- MnBO3 in C2/c: r2SCAN+U maximum on-site magnetic moment 3.41 Bohr magnetons, magnetisation μ0M 1.02 T, ferromagnetic stabilization energy relative to the lowest competing magnetic order 8 meV per magnetic atom
- AgWF8 in P21: r2SCAN+U maximum on-site magnetic moment 0.46 Bohr magnetons, magnetisation μ0M 0.00 T, ferromagnetic stabilization energy relative to the lowest competing magnetic order -89 meV per magnetic atom
- Cs2Cu3S4 in Fmmm: DFT (r2SCAN) maximum on-site magnetic moment 0.39 Bohr magnetons, magnetisation μ0M 0.00 T, absolute spin polarisation at the Fermi level 0.0 %, ferromagnetic stabilization energy relative to the lowest competing magnetic order -1 meV per magnetic atom
- Ni4CdIn in F-43m: DFT (r2SCAN) maximum on-site magnetic moment 0.39 Bohr magnetons, magnetisation μ0M 0.21 T, absolute spin polarisation at the Fermi level 43 %, ferromagnetic stabilization energy relative to the lowest competing magnetic order 6 meV per magnetic atom
- GdGa2 in P6/mmm: DFT-PBE maximum on-site magnetic moment 7.04 Bohr magnetons, magnetisation μ0M 0.00 T, absolute spin polarisation at the Fermi level 0.0 %, ferromagnetic stabilization energy relative to the lowest competing magnetic order -4 meV per magnetic atom
- Ba2Mn2PdSb4 in P4mm: DFT (r2SCAN) maximum on-site magnetic moment 4.21 Bohr magnetons, magnetisation μ0M 0.00 T, absolute spin polarisation at the Fermi level 0.0 %, ferromagnetic stabilization energy relative to the lowest competing magnetic order -234.5 meV per magnetic atom
- K2RuSbO6 in R-3: DFT (r2SCAN) maximum on-site magnetic moment 1.59 Bohr magnetons, magnetisation μ0M 0.23 T
- EuSiN2 in P21/c: DFT (r2SCAN) maximum on-site magnetic moment 6.74 Bohr magnetons, magnetisation μ0M 1.51 T, ferromagnetic stabilization energy relative to the lowest competing magnetic order 9 meV per magnetic atom
- LiMn2RuO6 in R3: DFT (r2SCAN) maximum on-site magnetic moment 3.39 Bohr magnetons, magnetisation μ0M 0.12 T, ferromagnetic stabilization energy relative to the lowest competing magnetic order -134 meV per magnetic atom
- RbMnHfF7 in Cmcm: r2SCAN+U (remark: the magnetic order is undecided) maximum on-site magnetic moment 4.31 Bohr magnetons, magnetisation μ0M 0.39 T, ferromagnetic stabilization energy relative to the lowest competing magnetic order 0.0 meV per magnetic atom
- ZnMn3F8 in C222: r2SCAN+U+rVV10 (remark: the magnetic order is undecided) maximum on-site magnetic moment 4.26 Bohr magnetons, magnetisation μ0M 0.34 T, ferromagnetic stabilization energy relative to the lowest competing magnetic order -9 meV per magnetic atom
- Cs2AgCeI6 in Fm-3m: r2SCAN+U (remark: the magnetic order is undecided) maximum on-site magnetic moment 1.03 Bohr magnetons, magnetisation μ0M 0.03 T, ferromagnetic stabilization energy relative to the lowest competing magnetic order 0.0 meV per magnetic atom
- MnNiAs in P-62m: DFT-PBE maximum on-site magnetic moment 3.08 Bohr magnetons, magnetisation μ0M 0.00 T, absolute spin polarisation at the Fermi level 0.0 %, ferromagnetic stabilization energy relative to the lowest competing magnetic order -29 meV per magnetic atom
- KSrWMoO6 in F-43m: r2SCAN+U maximum on-site magnetic moment 1.57 Bohr magnetons, magnetisation μ0M 0.00 T, ferromagnetic stabilization energy relative to the lowest competing magnetic order -106 meV per magnetic atom
- Mn3Rh in Cmcm: DFT (r2SCAN) maximum on-site magnetic moment 3.78 Bohr magnetons, magnetisation μ0M 0.88 T, absolute spin polarisation at the Fermi level 7 %, ferromagnetic stabilization energy relative to the lowest competing magnetic order -242 meV per magnetic atom; vs measured: Mn3Rh (phase not stated): ordered moment 3.6 μB (for Mn, 77 K, neutron diffraction)
- Cr3O8 in P21/c: r2SCAN+U maximum on-site magnetic moment 1.65 Bohr magnetons, magnetisation μ0M 0.00 T, ferromagnetic stabilization energy relative to the lowest competing magnetic order -3 meV per magnetic atom